amorphous Si3N4 with 4.3×10¹⁴ cm⁻² NH2 and 4.3×10¹⁴ cm⁻² NH, reaction [C2F3O2]* + Mo(CO)6 → [C2F3O2]Mo(CO)5* + CO at a full inhibitor layer of CF3COOH (bound by CF3COOH + NH2* → C2O2F3* + NH3; 3.4 per nm²), less one molecule per cell,, 1.16 nm² slab cell, gas phase at 10 Pa by transition-state theory on ωB97M-V//r2SCAN+rVV10 (remark: not checked against measurements; its edge-sharing tetrahedra may be unusually reactive; one patch of a glass that a learned potential made; the slab has a lower form; with estimated vibrations) → log10 of the net rate per site in s⁻¹, ignoring competing reactions (150 °C) -9.0, log10 of the net rate per site in s⁻¹, ignoring competing reactions (250 °C) -7.2, log10 of the net rate per site in s⁻¹, ignoring competing reactions (350 °C) -6.0
MoOCl3(ads) → MoOCl2(ads) + Cl(ads) on the Mo(321) surface by rev-vdW-DF2 (remark: this method missed its lab check; it probably has a faster way to split; no saddle, as the path falls straight to the products) → energy of the proposed path's top above the adsorbed reactant 0.01 eV, energy of the proposed path's top relative to the gas-phase reactant -6.44 eV
amorphous InGaZnO4 (cooled at 3 K/ps), O atom (bonded to 1 In and 3 Zn at 1.92 to 2.12 Å), defect-free, quenched sample 4 by HSE06 on r2SCAN geometries (remark: such values missed their lab check; a learned potential made the glass) → quadrupole coupling C_Q of ¹⁷O 3.32 MHz
PO on the Al-terminated (110) surface of Al3Ta by r2SCAN+rVV10//rev-vdW-DF2 (remark: the same calculation in rev-vdW-DF2 missed its lab check) → formation energy (against H2O(g), PH3(g) and H2(g)) -0.88 eV
bare W(110), reaction Mo(C6H6)2 → Mo(C6H6)* + C6H6* at a full inhibitor layer of butanethiol (bound by BuSH → C4H9* + S* + ½ H2; 2.7 per nm²), 1.48 nm² cell, gas at 10 Pa by transition-state theory on rev-vdW-DF2//r2SCAN+rVV10 (remark: not checked against measurements; from a constrained structure, not a true saddle; the inhibitors move aside, over an unknown barrier; with estimated vibrations) → log10 of the rate constant of the reaction from the adsorbed state in s⁻¹ (250 °C) -6.7
amorphous In-Ga-Zn-O (In:Ga:Zn = 5:1:6), O atom (bonded to 2 In and 2 Zn; 3.57 Å from the defect) at an O vacancy (charge 0; the missing O was bonded to 2 In and 1 Ga; nearest metals Ga at 1.5 Å, In at 1.8 Å, Zn at 3.2 Å, In at 3.3 Å and Zn at 3.4 Å) by r²SCAN (remark: such values missed their lab check; a learned potential made the glass; includes a lasting rearrangement of the glass) → quadrupole coupling C_Q of ¹⁷O 4.94 MHz, field-gradient asymmetry η 0.54
dried non-crystalline SiO2 featuring exposed, strained Si sites and free OH groups at an areal density of 1.4 nm⁻², reaction GeCl4 → GeCl3* + Cl*, surface cell area 1.45 nm² by HSE06-D3(BJ)//r2SCAN+rVV10 (remark: r2SCAN+rVV10 missed its lab check on barriers; one patch of a glass that a learned potential made; the slab has a lower form) → activation barrier (from the adsorbed state) 0.62 eV, transition-state energy (relative to the separated reactants) -0.10 eV
Si(111) with one F on each top Si atom, etch step (*Si)3SiF + FNO(g) → (*Si)2SiF2 + *Si(NO) (FNO breaking the Si-Si back bond), 1.15 nm² supercell by r2SCAN+rVV10 (remark: other bonds change too) → length of the new Si-F bond in the product 1.57 Å, length of the new Si-N bond in the product 1.97 Å
gas-phase reaction SiH3I → SiH2 + HI by transition-state theory on PBE0-D3(BJ) with Lindemann falloff (remark: the same calculation in ωB97M-V missed its lab check on main-group rates; the saddle lies below the separated products) → log10 of the rate constant in s⁻¹ (300 °C, in 100 Pa of N2) -15.0
an isolated pair of neutral Pd and Hf atoms, lowest electronic state found, head-on collision, by centre-of-mass energy by scalar-relativistic Hartree-Fock (remark: not checked against measurements; lacks spin-orbit coupling, which matters here) → distance of closest approach (at 1 eV) 1.984 Å, distance of closest approach (at 3 eV) 1.844 Å, distance of closest approach (at 10 eV) 1.639 Å, distance of closest approach (at 30 eV) 1.422 Å, distance of closest approach (at 100 eV) 1.168 Å
4H-carborundum (P63mc, No. 186), titanium interstitial, in the lowest-energy configuration along its migration path by HSE (remark: not checked against measurements) → relaxation volume (charge +2, Fermi level at the valence band top) 12.2 Å³, relaxation volume (charge +2, Fermi level at the conduction band bottom) 13.0 Å³
the gas-phase reaction Sc(allyl)3 → Sc(allyl)2 + allyl by a collision-limit estimate on ωB97M(2)//PBE0-D3(BJ) (remark: not checked against measurements) → log10 of an upper bound on the high-pressure rate constant in s⁻¹ (200 °C) -14.4, log10 of an upper bound on the high-pressure rate constant in s⁻¹ (300 °C) -8.6, log10 of an upper bound on the high-pressure rate constant in s⁻¹ (400 °C) -4.5
La,Ga-codoped polar orthorhombic (Pca2_1) Hf0.5Zr0.5O2 with La on 6.25% and Ga on 6.25% of the cation sites and compensating vacancies on 3.12% of the O sites, unstressed, a single quasi-random Hf14Zr14La2Ga2O62 supercell, uniform P reversal in which polar and spacer layers trade places by HSE06 on r2SCAN+rVV10 geometries (remark: not checked against measurements) → switching barrier 22.9 meV per formula unit
Ru(CH2CHCHCH2)(CO)3* + O* -> Ru(CH2CHCHCH)(CO)3* + OH* on Ru (0001) by rev-vdW-DF2 (remark: this method missed its lab check; a much lower path may exist) → activation barrier from the separately adsorbed reactants 2.55 eV
Ti(NH2)F3* → Ti(NH2)F2* + F* on N/Ti-terminated TiN(100) by rev-vdW-DF2 (remark: this method puts whole depositions too far uphill) → reaction energy (each species adsorbed separately) 1.29 eV
gallium monoarsenide (P63mc, No. 186), Holt-type inversion domain boundary on (10-10), with a periodicity of 31 Å by r²SCAN (remark: not checked against measurements) → theoretical band gap without the fault 0.964 eV
dissociation of gaseous (CF3)2CHOH into CF3CHOH and CF3, parent molecule: hexafluoroisopropanol by r2SCAN-D4//ωB97X-D3(BJ) (remark: not checked against measurements) → bond dissociation energy at 0 K 3.44 eV
aluminum substituted for zirconium in a stack of orthorhombic Hf0.5Zr0.5O2 sandwiched between TiN(111) electrodes with 5.6 extra oxygen atoms per square nanometer, in orthorhombic Hf0.5Zr0.5O2, 3.1 Å from the outermost electrode plane at interface 2, site coordinated by 6 O, areal density 6.3×10¹³ cm⁻² by HSE (remark: one site in one model; run without spin) → number of Bader electrons that the electrode gains from the defect -0.41, Bader charge of the Al atom 2.56 e
gas-phase reaction SiH3OCH(CH3)2 → SiH3OCHCH3 + CH3 by r2SCAN-D4//PBE0-D3(BJ) (remark: not checked against measurements) → reaction enthalpy at 298 K 325.9 kJ/mol
hydroxylated monoclinic HfO2(001) (7.6 bridging OH per nm²) with adsorbed HF, adsorbed as the whole molecule, 0.95 per square nanometre by RPBE-D3//r2SCAN+rVV10 (remark: not checked against measurements; at best metastable, as a reacted form is lower in r2SCAN+rVV10) → adsorption energy (negative if bound) -0.55 eV
an intermediate of the gas-phase ligand exchange ZrCl4 + AlH3 → ZrHCl3 + AlH2Cl, singlet, with both the old and the new bonds by PBE0-D3(BJ)//ωB97X-D3(BJ) (remark: not checked against measurements) → enthalpy at 298 K relative to the separated reactants -107.6 kJ/mol
host O atom near the interface of a-SiO2 on a-InGaZnO4, 1.3 Å into the amorphous InGaZnO4 from interface 1, total charge +1, reaction: O-H → H on another O, sought towards the channel's middle by r2SCAN + transition-state theory with a kT/h prefactor (remark: one path at one site in one model; may include a change elsewhere in the stack; not checked against measurements) → log10 of the zero-point-corrected forward rate per second (at 125 °C) 3.7, log10 of the zero-point-corrected forward rate per second (at 400 °C) 7.7, log10 of the zero-point-corrected reverse rate per second (at 125 °C) 7.9, log10 of the zero-point-corrected reverse rate per second (at 400 °C) 10.2
amorphous SiBCN with 8% H (modelled as Si28B24N54C8H10), one Kr atom, at one cell's bottleneck, in a ring of 8 Si, 3 B and 11 N atoms, centred 1.94 Å from the nearest atom of the undisturbed glass, closest contact Kr to H 2.37 Å by transition-state theory on r2SCAN+rVV10 (remark: not checked against measurements; the glass is a bond-switching model; uncertain by an order of magnitude or more; a real film may be far more permeable) → log10 of the permeability in mol/(m s Pa) (that cell's, dilute gas, 200 °C) -38.1, log10 of the permeability in mol/(m s Pa) (that cell's, dilute gas, 400 °C) -31.0
bare Cu(111) surface, reaction Ru(tmm)(CO)3 → Ru(CO)3* + tmm* (Ru(tmm)(CO)3 = tricarbonyl(trimethylenemethane)ruthenium) at a full inhibitor layer of benzotriazole (bound by benzotriazole → C6H4N3* + ½ H2; 4.7 per nm²), 1.48 nm² slab cell, gas phase at 10 Pa by transition-state theory on optB88-vdW//r2SCAN+rVV10 (remark: not checked against measurements; a surface atom is drawn up, over an unknown barrier; from a constrained structure, not a true saddle; its electronic state is in doubt; with estimated vibrations) → log10 of the rate constant of the reaction from the adsorbed state in s⁻¹ (250 °C) -20.2
vanadium metal (Im-3m, No. 229) by rev-vdW-DF2 (remark: has imaginary modes) → highest phonon frequency, without LO-TO splitting 272 cm-1, zero-point energy 0.033 eV/atom, vibrational entropy at 298 K per mole of formula units 31.2 J/(mol K)
amorphous GaZnO_x (Ga/Zn = 5/1), O atom (bonded to 2 Ga and 1 Zn; 3.66 Å from the defect) at an O vacancy holding one H (charge -1; as H on metal; the missing O was bonded to 3 Ga; nearest metals Ga at 1.6 Å, Ga at 1.8 Å, Ga at 2.1 Å, Ga at 3.4 Å and Ga at 3.4 Å) by r²SCAN (remark: not checked against measurements; a learned potential made the glass; metals trap two of the electrons, and in HSE06 such forms are almost never as stable as charge +1; without the cell's charged background, about 0.2 eV higher per unit of positive charge; with the core hole its sign may differ) → initial-state O 1s binding-energy shift (relative to its element's mean in the defect-free film) -0.59 eV, initial-state O 1s binding-energy shift (relative to the same atom without the defect) 0.01 eV
fluorine substituting for oxygen in amorphous indium gallium zinc oxide (In:Ga:Zn = 1:1:4), oxygen position formerly bound to gallium (1.82 Å) and zinc (1.89, 1.92 Å), electron chemical potential at the CBM, atomic references ½F2 and ½O2 by DD-PBE0 (remark: a learned potential made the glass; not checked against measurements; one site in one model) → formation energy (charge +1) -0.19 eV, formation energy (charge -1) 1.39 eV
gaseous GeH2I2⁻, doublet, anion of: diiodogermane by ωB97X-D3(BJ) → zero-point energy 0.423 eV, lowest harmonic wavenumber 59 cm-1, highest harmonic wavenumber 2065 cm-1
amorphous In-Ga-Zn-O (In:Ga:Zn = 2:2:1), O atom (bonded to 2 In and 1 Ga; 2.69 Å from the defect) at interstitial H (charge -1; as a hydroxyl; nearest metals Zn at 2.5 Å, Ga at 2.5 Å, In at 2.7 Å, Ga at 2.8 Å and Ga at 2.8 Å) by r²SCAN (remark: not checked against measurements; a learned potential made the glass; metals trap two of the electrons, and in HSE06 such forms are almost never as stable as charge +1; without the cell's charged background, about 0.2 eV higher per unit of positive charge; with the core hole its sign may differ) → initial-state O 1s binding-energy shift (relative to its element's mean in the defect-free film) -0.15 eV, initial-state O 1s binding-energy shift (relative to the same atom without the defect) -0.15 eV
dissociation of adsorbed HCO into CH* and O* on Al-terminated Al3Ti(110) by optB88-vdW//rev-vdW-DF2 (remark: not checked against measurements) → reaction energy (each species adsorbed separately) -2.09 eV
Mo atom inserted into amorphous Ru50Zr50, atom relaxed after insertion at the largest voids, unweighted mean over sites by r²SCAN (remark: not checked against measurements; a learned potential made the glass) → solution energy (against bulk Mo) 1.05 eV
Ta(NH)Cl5 adsorbed on the N-terminated (10-11) surface of ε-TaN by RPBE//rev-vdW-DF2 (remark: the same calculation in rev-vdW-DF2 missed its lab check) → formation energy (against Ta(s), HCl(g), NH3(g) and H2(g)) -5.98 eV